Simulation summary

Calculations on cubic RhPtNiGa(1 1 0) [F-43m, cubic] (film thickness 4.2 Å) with PET-OMat-S (machine-learned potential) yield a surface energy σ of 1.47 J/m^2. Calculations on the (110) surface of Sr2AgBi [Fm-3m] (14.0 Å film) with HSE06 (remark: doubtful: it includes the strain energy of another functional's geometry) yield a surface energy σ of 0.53 J/m^2. With PBEsol, we obtain for the (100) surface of KNa4I5 [Immm] (4.6 Å film) a surface energy σ of 0.18 J/m^2. With LDA, we obtain for cubic CaInF6(0 0 1) [Fm-3m, cubic] (film thickness 12.9 Å) (remark: doubtful: it includes the strain energy of another functional's geometry) a surface energy σ of 0.42 J/m^2. Calculations on tetragonal ordered In0.5Al0.5Se(1 0 0) [I4/mcm, tetragonal] (film thickness 12.2 Å) with LDA (remark: doubtful: it includes the strain energy of another functional's geometry) yield a surface energy σ of 0.24 J/m^2. With HSE06, we obtain for monoclinic Sn5Se5S(0 1 0) [C2/m, monoclinic] (film thickness 8.7 Å) (remark: doubtful: it includes the strain energy of another functional's geometry) a surface energy σ of 0.19 J/m^2. Calculations on the (101) surface of Hf5Ru4Co [P4/mmm] (9.4 Å film) with PET-OMat-S (machine-learned potential) yield a surface energy σ of 2.43 J/m^2. With PBEsol, we obtain for orthorhombic Zn2NBr(1 0 0) [Pna2_1, orthorhombic] (film thickness 12.4 Å) a surface energy σ of 0.66 J/m^2. With HSE06, we obtain for the (11-20) surface of Co4ZnGa3 [R-3m] (8.0 Å film) (remark: doubtful: it includes the strain energy of another functional's geometry) a surface energy σ of 2.08 J/m^2. Calculations on the (110) surface of V2In [I4/mmm] (11.2 Å film) with HSE06 (remark: doubtful: it includes the strain energy of another functional's geometry) yield a surface energy σ of 2.02 J/m^2. With PET-OMat-S (machine-learned potential), we obtain for tetragonal Hf5Fe4Pd(1 0 1) [P4/mmm, tetragonal] (film thickness 6.0 Å) a surface energy σ of 2.24 J/m^2. With r2SCAN+D4, we obtain for orthorhombic AuCu4(0 1 0) [Immm, orthorhombic] (film thickness 7.1 Å) a surface energy σ of 1.82 J/m^2. In experiments on Cu0.8Au0.2 (alloy), the mean surface energy is 1.16 J/m² (1123 K). With LDA, we obtain for hexagonal MgAu2Ga(10-10) [P6_3/mmc, hexagonal] (film thickness 7.6 Å) (remark: doubtful: it includes the strain energy of another functional's geometry) a surface energy σ of 1.63 J/m^2. With PBEsol, we obtain for hexagonal Zr3Pt2AuAl3(10-10) [P-62m, hexagonal] (film thickness 5.9 Å) a surface energy σ of 2.17 J/m^2. Calculations on tetragonal Ta2Nb2Ru(1 0 1) [I4/mmm, tetragonal] (film thickness 9.4 Å) with PET-MAD-S 1.6 (machine-learned potential) yield a surface energy σ of 2.82 J/m^2. With HISS, we obtain for trigonal ordered In0.75Al0.25As(11-20) [P3m1, trigonal] (film thickness 10.5 Å) (remark: doubtful: it includes the strain energy of another functional's geometry) a surface energy σ of 0.56 J/m^2. With HISS, we obtain for tetragonal Pd2Al(1 1 0) [I4/mmm, tetragonal] (film thickness 14.5 Å) (remark: doubtful: it includes the strain energy of another functional's geometry) a surface energy σ of 1.50 J/m^2. With HSE06, we obtain for tetragonal Ag9Cu(1 1 0) [P4/m, tetragonal] (film thickness 13.5 Å) (remark: doubtful: it includes the strain energy of another functional's geometry) a surface energy σ of 0.98 J/m^2. With SevenNet-0 (machine-learned potential), we obtain for monoclinic NaLiZnSe2(0 1 0) [C2/m, monoclinic] (film thickness 8.1 Å) a surface energy σ of 0.38 J/m^2. With r²SCAN, we obtain for hexagonal IrAl2(10-10) [P-62m, hexagonal] (film thickness 18.4 Å) a surface energy σ of 2.00 J/m^2. With HSE06, we obtain for tetragonal V7Rh(1 0 0) [I4/mmm, tetragonal] (film thickness 10.4 Å) (remark: doubtful: it includes the strain energy of another functional's geometry) a surface energy σ of 2.88 J/m^2. With HSE06, we obtain for rhombohedral ordered Hg0.5Zn0.5O(11-20) [R-3m, rhombohedral] (film thickness 9.6 Å) a surface energy σ of 0.32 J/m^2. With MS1, we obtain for orthorhombic HfO2(1 0 0) [Pmn2_1, orthorhombic] (film thickness 3.4 Å) (remark: doubtful: it includes the strain energy of another functional's geometry) a surface energy σ of 1.17 J/m^2. With PET-OMat-S (machine-learned potential), we obtain for orthorhombic LaBi2Sb2(1 0 0) [Cmcm, orthorhombic] (film thickness 4.5 Å) a surface energy σ of 0.45 J/m^2. With r2SCAN+SOC, we obtain for orthorhombic HfNbN2(1 0 0) [Pbcm, orthorhombic] (film thickness 12.2 Å) (remark: doubtful: it includes the strain energy of another functional's geometry) a surface energy σ of 2.59 J/m^2. With HSE06, we obtain for orthorhombic MgZrRh(0 0 1) [Pnma, orthorhombic] (film thickness 12.2 Å) (remark: doubtful: it includes the strain energy of another functional's geometry) a surface energy σ of 1.91 J/m^2. With MEAM (force field), we obtain for rhombohedral Ti7Ni6(10-11) [R-3m, rhombohedral] (film thickness 12.3 Å) a surface energy σ of 2.67 J/m^2. Calculations on orthorhombic Pd6CuAl2(0 0 1) [Fmmm, orthorhombic] (film thickness 18.2 Å) with LDA (VWN) (remark: doubtful: it includes the strain energy of another functional's geometry) yield a surface energy σ of 1.94 J/m^2. Calculations on orthorhombic Ag7Cu3(0 1 0) [Amm2, orthorhombic] (film thickness 6.0 Å) with EAM (force field) yield a surface energy σ of 0.99 J/m^2. With LDA, we obtain for monoclinic Pb3Se2Te(1 1 0) [P2/m, monoclinic] (film thickness 3.8 Å) (remark: doubtful: it includes the strain energy of another functional's geometry) a surface energy σ of 0.65 J/m^2. Calculations on orthorhombic Hf2TiMoN2(0 1 0) [Amm2, orthorhombic] (film thickness 3.7 Å) with r2SCAN+D3(BJ)-ATM+SOC yield a surface energy σ of 2.93 J/m^2. Calculations on orthorhombic Pu(1 1 0) [Fddd, orthorhombic] (film thickness 10.3 Å) with SevenNet-l3i5 (machine-learned potential) yield a surface energy σ of 0.78 J/m^2.